First-principles data

Crystal	Symmetry	Case	Functional	Result
Ti<sub>4</sub>NiCu	No. 123	Co<sub>Ni</sub>, 1 of 4 replaced	HSE06	DOS near E<sub>F</sub> (about ±0.4 eV) 0.485 states/eV per atom
V<sub>6</sub>WSi	No. 200	Ti<sub>V</sub>, 1 of 24 replaced	HSE12	DOS near E<sub>F</sub> (about ±0.4 eV) 0.483 states/eV per atom
TiMoReS<sub>6</sub>	-	neutral V<sub>S</sub> (next to 2 Mo and 1 Ti) in a sheet, calculated in a cell of 27 atoms	optB88-vdW	DOS near E<sub>F</sub> (about ±0.4 eV) 0.250 states/eV per atom
Cr<sub>2</sub>AuSe<sub>4</sub>	No. 227	-	PBEsol	DOS near E<sub>F</sub> (about ±0.4 eV) 0.372 states/eV per atom; spin polarization near E<sub>F</sub> 59.67 %; VRH shear modulus G 20.93 GPa; isotropic Young's modulus in the Voigt–Reuss–Hill (VRH) scheme 58.12 GPa; elastic constant C<sub>11</sub> 110.1 GPa; elastic constant C<sub>12</sub> 75.22 GPa
Rh<sub>2</sub>Ni<sub>5</sub>Al<sub>7</sub>	No. 10	neutral Ni<sub>Al</sub> (site 4 of 4), calculated in a cell of 28 atoms	r²SCAN	DOS near E<sub>F</sub> (about ±0.4 eV) 0.492 states/eV per atom
RhBiS<sub>2</sub>	No. 166	Cl<sub>S</sub>, 1 of 14 replaced	optPBE-vdW	DOS near E<sub>F</sub> (about ±0.4 eV) 0.257 states/eV per atom
Pt<sub>5</sub>Cu	No. 123	neutral C<sub>i</sub>, calculated in a cell of 24 atoms	vdW-DF2	DOS near E<sub>F</sub> (about ±0.4 eV) 1.136 states/eV per atom
Mg5Pt2	P-1	neutral Mg vacancy (next to 5 Mg and 3 Pt), 28-atom cell	HSE06	DOS near E<sub>F</sub> (about ±0.4 eV) 0.309 states/eV per atom